First-principles data

Calculations on the reaction Mo(PhEt)2 → C16H19Mo* + H* (by C-H scission, on the surface's metal atoms; Mo(PhEt)2 = bis(ethylbenzene)molybdenum) at a full inhibitor layer of ethanol (bound by EtOH → C2H5O* + ½ H2; 6.7 per nm²) on TiN (100), bare (in-plane cell area 1.78 nm², pressure of the gas 10 Pa) with transition-state theory on r2SCAN+rVV10 (remark: not checked against measurements; no saddle was found; the products lie above the transition state; with estimated vibrations) yield a log10 of the reaction probability per impingement at T = 250 °C of -21.7.